Within WC, trigonal NaCaLuF6 in P3, #143 is found to have a formation energy from the elements of -3.91 eV/atom.